DFT results

With DFT-r2SCAN, we obtain for RbCdBiF6 in P312 (remark: without LO-TO splitting) an ω_max(Γ) of 424 cm^-1.
With DFT-PBEsol, we obtain for tetragonal Li-Au-Al compound LiAu5Al in P4/mmm an E_form of -0.33 eV per atom.